DFT results

Within GGA-PBE, B2 RuAl (space group Pm-3m) (-3% biaxial strain in the (001) plane) is found to have a mean density of states in a window of roughly ±0.2 eV centred on E_F of 0.756 states/eV per atom, an average electron speed at the Fermi level of 5.668 10⁵ m/s, a strain energy E_s of 26.47 meV atom⁻¹ and a direction-averaged in-plane stress σ_ip (positive for tension) of -10.68 GPa. NiPt5Si3 (space group #38) (-2% biaxial strain in the (001) plane) was studied in GGA-PBEsol, where its mean density of states in a window of roughly ±0.2 eV centred on E_F equals 0.218 states/eV per atom, its strain energy E_s equals 4.946 meV atom⁻¹ and its direction-averaged in-plane stress σ_ip (positive for tension) equals -2.779 GPa. In2O (space group #224) was studied in GGA-PBEsol, where its mean density of states in a window of roughly ±0.2 eV centred on E_F equals 0.522 states/eV per atom. PbAgLaSb (space group #129) (+3% biaxial strain in the (110) plane) was studied in GGA-PBE, where its mean density of states in a window of roughly ±0.2 eV centred on E_F equals 0.611 states/eV per atom, its strain energy E_s equals 13.17 meV atom⁻¹ and its direction-averaged in-plane stress σ_ip (positive for tension) equals 2.410 GPa. Fe2LuO4 (space group #166) (no spin) was studied in GGA-PBE, where its mean density of states in a window of roughly ±0.2 eV centred on E_F equals 1.002 states/eV per atom. NbHf (space group #12) was studied in GGA-PBE, where its mean density of states in a window of roughly ±0.2 eV centred on E_F equals 1.280 states/eV per atom. Within RPBE, CoFe (space group Pm-3m) is found to have a mean density of states in a window of roughly ±0.2 eV centred on E_F of 0.645 states/eV per atom, a DOS spin polarization near E_F of -55.90 % and a maximum local spin moment of 2.884 Bohr magnetons. When it is measured, the ordered moment is 3.05 μB (ordered CsCl type, for Fe, approximate). Bi2SnSe2S (space group #44) (+1% uniaxial strain along [010], other dimensions held) was studied in GGA-PBE, where its mean density of states in a window of roughly ±0.2 eV centred on E_F equals 0.462 states/eV per atom, its strain energy E_s equals 0.724 meV atom⁻¹ and its uniaxial tensile stress (negative in compression) equals 0.921 GPa. Within AM05, AlGaNAs (space group #156) (-0.75% uniaxial strain along [0001]) is found to have a mean density of states in a window of roughly ±0.2 eV centred on E_F of 0.102 states/eV per atom. Within GGA-PBEsol, collapsed tetragonal CaFe2As2 (space group I4/mmm) (-2.4% biaxial strain in the (110) plane) is found to have a mean density of states in a window of roughly ±0.2 eV centred on E_F of 0.484 states/eV per atom, a strain energy E_s of 13.41 meV atom⁻¹ and a direction-averaged in-plane stress σ_ip (positive for tension) of -5.854 GPa. Within PBE+D3(BJ), NaGaSeTe (space group P63mc) is found to have a mean density of states in a window of roughly ±0.2 eV centred on E_F of 0.856 states/eV per atom. An atomically thin sheet of WTaSe4 was studied in GGA-PBE, where its mean density of states in a window of roughly ±0.2 eV centred on E_F equals 0.542 states/eV per atom.